Formula	Symmetry	System	Theory	Result
Al2CS	P-4m2	at p = 4.5 GPa	GW (G0W0 from r2SCAN)	theoretical band gap 1.43 eV
Cu2CdSnSe3S	Cm	-	DFT (PBEsol)	lowest optical phonon at the zone centre (negative if imaginary) 47.85 cm⁻¹